Computed values

half-Heusler PdTiGe; AM05; electron effective mass: 1.13 m_e
AgCuHgSiTe4 (I-4); DFT-HSE06; electron effective mass: 0.08 m_e
Bi3Al5Se3 (Pmm2, #25); DFT-r2SCAN; electron effective mass: 0.10 m_e
TaSbO5 (P4/nmm, #129); DFT (LDA); electron effective mass: 0.42 m_e
Hf2PtS4Se2 (P3m1); rVV10; electron effective mass: 0.64 m_e
Hg2Be2SeS3 (Pm, #6); optPBE-vdW; electron effective mass: 0.16 m_e
Zn4Se2STe (Pm); DFT-r2SCAN; electron effective mass: 0.15 m_e
ZnHfN2 (I-42d); DFT-r2SCAN; electron effective mass: 0.61 m_e
Zn5Cd2S5Te2 (R3m, #160); DFT-r2SCAN; electron effective mass: 0.16 m_e
AuCa2O2Br (R-3m, #166); BLYP; electron effective mass: 0.64 m_e
TaLaN2O (Ima2, #46); DFT-r2SCAN; electron effective mass: 0.44 m_e
Y2Se2Te (Immm); DFT-PBEsol; electron effective mass: 0.35 m_e
Cd6S2Te3Se (P1, #1); DFT (LDA); electron effective mass: 0.07 m_e
Hf3SrBaSe8 (Cm, #8); DFT-PBEsol (remark: doubtful); electron effective mass: 0.51 m_e
WYN3 (Pm, #6); GLLB-SC; electron effective mass: 0.45 m_e
Y2LuLaO6 (Pm, #6); r2SCAN+D3(BJ); electron effective mass: 1.20 m_e
SnCsTe3 (P-1, #2); TASK; electron effective mass: 0.62 m_e
VNa3S3Se (R3m, #160); vdW-DF3-opt1; electron effective mass: 2.79 m_e
Ca2Al2S5 (Ima2); DFT-r2SCAN; electron effective mass: 0.44 m_e
TlRb4F5 (I4, #79); r2SCAN+D4; electron effective mass: 1.05 m_e
Mg4As2O (I4/mmm, #139); DFT-PBEsol; electron effective mass: 0.27 m_e
KLaO2 (P63/mmc); MVS; electron effective mass: 0.99 m_e
As3PS6 (P21, #4); r2SCAN+D3(BJ)-ATM; electron effective mass: 1.35 m_e
Bi2AuK4Rb (R-3m, #166); vdW-DF-cx; electron effective mass: 0.14 m_e
BaCsP (P4/nmm, #129); HLE16; electron effective mass: 1.16 m_e
YHfNO2 (I212121); mBEEF; electron effective mass: 0.59 m_e
PCl3 (P63, #173); PBEsol+D3(BJ) (remark: doubtful); electron effective mass: 1.35 m_e
Mg2Cd2SSe3 (P3m1); DFT (LDA); electron effective mass: 0.12 m_e
ZnLi2Br2Cl2 (Cmm2, #35); DFT (LDA); electron effective mass: 0.35 m_e
ScBiSbInO6 (R3, #146); DFT-r2SCAN; electron effective mass: 0.63 m_e
Al2SrBa2O6 (C2/m, #12); DFT-r2SCAN; electron effective mass: 0.45 m_e
K2TeS3 (Cc); DFT-PBEsol (remark: doubtful); electron effective mass: 0.94 m_e